Calculated properties

Calculations on a substrate-free HfO$_{2}$ film with a thickness of 8 cation layers, cut parallel to the (011) plane of the polar Pca21 crystal (polar axis ∥ c, O→N substitution on the (+) face and H⁺ added on the (−) face, 1 each per cell (37 Å²)) with one-shot HSE06 on r2SCAN+rVV10 orbitals and geometries (remark: not checked against measurements; the bare film is only metastable) yield a total-energy change from the pristine slab per charge pair introduced at the surfaces, with NH$_{3}$ as reactant and H$_{2}$O as product (negative = exothermic) of 0.327 eV.
With LDA on r2SCAN+rVV10 geometries, we obtain for a freestanding ZrO$_{2}$ membrane with (112) faces and 8 cation layers, derived from the tetragonal P42/nmc polymorph (H$_{2}$O adsorbed on both surfaces at 5 per 37 Å² each, indexed to lattice parameters 3.6, 3.6 and 5.2 Å) (remark: the same calculation in r2SCAN+rVV10 missed its lab check; the bare film is only metastable; it may have no barrier to the lower form; only metastable) a binding energy per adsorbed H$_{2}$O relative to the pristine film (negative for favorable binding) of -1.490 eV.
With HSE06 on r2SCAN+rVV10 geometries, we obtain for a free-standing (101) film of 8 cation layers cut from polar orthorhombic (Pca21) Hf0.5Zr0.5O2 (polar axis c, Hf and Zr in alternate planes, with 1 H2O taken up on each face and 1 × (H⁺ taken off on the positive face and H⁺ added on the negative face) per 37 Å² cell) (remark: not checked against measurements; the bare film is only metastable) a reaction energy per cell of the bare film taking up H$_{2}$O (negative when exothermic) of -4.361 eV.
Calculations on a free-standing θ-Al$_{2}$O$_{3}$(001) slab (C2/m) with 6 cation layers (each face carrying 1 additional O as peroxide per 34 Å² cell, 2 × 1 lateral supercell, indexing cell 11.8 × 2.9 × 5.6 Å) with one-shot HSE06 on r2SCAN+rVV10 orbitals and geometries (remark: not checked against measurements) yield an oxygen adsorption energy E$_{ads}$ per adatom in the peroxo configuration, with respect to the clean film and O$_{2}$ (exothermic if negative) of -0.282 eV and a shift in bulk-based ionization potential from the bare-slab value (averaged over both surfaces) of -2.53 eV.